DFT results

compound, symmetry, case, functional, result, expt.
gadolinium titanium tantalate, "P312, trigonal", -, r2SCAN, phonon MFP at 50% of cumulative κ_L at 300 K from the Boltzmann transport equation with r2SCAN 9.3 nm; 4ph scattering rate Γ_4ph normalised by the total rate for heat-carrying modes at 300 K (BTE with r2SCAN force constants) 13.8 %, -
TiCu3CsSe4, "P21/m, monoclinic", -, r²SCAN+rVV10, ρ 5.29 g/cm3; energy above the lowest-energy combination of other phases -10 meV per atom; atomization energy per atom 4.08 eV per atom, -
Al3AgAs2Te2(1 1 3) surface, "Fmm2, orthorhombic", -, r2SCAN, surface energy per unit area 0.57 J m⁻², -
calcium ferrite-type CaAl2O4, Pnma, -, r²SCAN0, formation energy -3.35 eV per atom, CaAl2O4 (P21/c): formation enthalpy -560 kcal/mol (298 K)
RuPuB4, "Cmmm, orthorhombic", "wavelength: 633, thickness: 10", r2SCAN, "minimum plasma frequency over polarization directions 1.30 eV; plasma frequency anisotropy ω_p,mid/ω_p,max along the principal axes 1; reflectance R at λ = 633 nm 46 %; plasmonic figure of merit −ε′/ε″ at 633 nm 0.00; L* 74; redness (a*) -1", -
GaZnPS, "R3m, rhombohedral", "temperature: 300, grain: 20", Boltzmann equation in r²SCAN+rVV10, "mean κ_lat at T = 300 K obtained by solving the phonon Boltzmann equation with r2SCAN force constants 34.30 W m⁻¹ K⁻¹; lattice thermal conductivity along the least conductive direction at 300 K (BTE, r2SCAN) 33.45 W m⁻¹ K⁻¹; ratio of maximum to minimum directional lattice thermal conductivity at 300 K from the Boltzmann transport equation with the r2SCAN functional 1.08; mean fractional phonon linewidth at T = 300 K from r²SCAN Boltzmann transport calculations 1.15 %; r2SCAN BTE coherent share of κ_lat at 300 K 0.30 %; κ_l,avg at T = 300 K and grain size d = 20 nm from r²SCAN Boltzmann transport calculations 4.68 W m⁻¹ K⁻¹", -
Rh5Cu, P-3m1, -, "r²SCAN, from the optical spectrum", free-carrier plasma energy 7.64 eV, -
Al3Ga2Ba3(0001) surface, "P63/mmc, hexagonal", -, r2SCAN, surface energy per unit area 0.43 J m⁻², -
InBiO2, "P63/mmc, hexagonal", -, HSE06, "Λ_50 at 300 K (phonon BTE, HSE06) 19.2 nm; relative contribution of four-phonon processes to the scattering of heat-carrying modes at 300 K, from the Boltzmann transport equation with HSE06 8.1 %", -
KInW2O8, P-3m1, -, r2SCAN, r2SCAN electronic dielectric constant 2.82, -
Sn2Te5, "C2/m, monoclinic", -, r2SCAN, ρ 5.63 g/cm3; atomization energy per atom 2.65 eV per atom, -
MgHgTe2, I-42d, (110) surface, r2SCAN, ionization potential (IP) 5.61 eV, -